Simulation summary

crystal	system	method	remark	result
CC(O)O on the (111) surface of platinum	-	optB88-vdW//rev-vdW-DF2	the same calculation in rev-vdW-DF2 missed its lab check	ΔEf (vs. CH4(g), H2O(g), H2(g)) 3.92 eV
atomic O coadsorbed with 3.9 preadsorbed CO per nm² on Ir(111)	lateral cell area: 1.03 nm²	RPBE//rev-vdW-DF2	the same calculation in rev-vdW-DF2 missed its lab check on clean surfaces	formation energy w.r.t. H2O(g) + H2(g) 0.92 eV; adsorption energy penalty vs. the clean surface (positive = weaker binding) 0.07 eV